RPA+rSE@PBEsol//r²SCAN+rVV10 gives EtOH adsorbed on amorphous SiO2 with 4.1 OH per nm² (0.69 intact molecules per nm²) (remark: the same calculation in CCSD(T)-corrected RPA+rSE missed its lab check; one small patch, and a learned potential made the glass; the surface is metastable, as it has a lower form) an adsorption energy E_ads (negative = exothermic) of -0.96 eV.

r²SCAN+rVV10//rev-vdW-DF2 predicts that TaCl4 adsorbed on N-terminated ε-TaN(10-11) (remark: the same calculation in rev-vdW-DF2 missed its lab check) has an E_ads (negative if bound) of -5.41 eV and an energy of formation from Ta(s), HCl(g) and H2(g) of -7.96 eV.

r²SCAN+rVV10 predicts that Si2Cl6 adsorbed on Si(100)-(2×1), with one Cl on each dimer atom (coverage 0.85 per nm², intact) (remark: not checked against measurements) has an adsorption energy E_ads (negative = exothermic) of -0.41 eV.

ωB97M-V//r²SCAN+rVV10 gives NH3 adsorbed on amorphous HfO2 with 6.7 OH per nm² (coverage 0.84 per nm², intact) (remark: not checked against measurements; one small patch, and a learned potential made the glass) an adsorption energy E_ads (negative = exothermic) of -1.07 eV.

ωB97M-V//r²SCAN+rVV10 predicts that SiMe2(OMe)2 adsorbed on hydroxylated α-Al2O3(0001), with 15.3 bridging OH per nm² (0.73 intact molecules per nm²) (remark: not checked against measurements) has an adsorption energy E_ads (negative = exothermic) of -0.83 eV.

RPBE//rev-vdW-DF2 gives BH2N(CH3)2/Mo(321) (remark: the same calculation in rev-vdW-DF2 missed its lab check) an E_ads (negative if bound) of -1.33 eV and a formation energy (gas-phase reference states: BH3, NH3, CH4, H2) of -0.61 eV.